Calculated properties

r2SCAN+rVV10 run on Sn2Te2Se [Pnma] finished: enthalpy of formation = -0.27 eV/atom
r2SCAN+rVV10 run on Bi3SbTe6 [P2_1/m] finished: enthalpy of formation = -0.19 eV/atom
r²SCAN run on sigma-phase AlTa2 finished: enthalpy of formation = -0.30 eV/atom; vs observed: formation enthalpy = -34.2 kJ/mol (298 K, Knudsen effusion mass spectrometry)
r2SCAN+rVV10 run on MnSe8Zr3 [R-3m] finished: enthalpy of formation = -1.29 eV/atom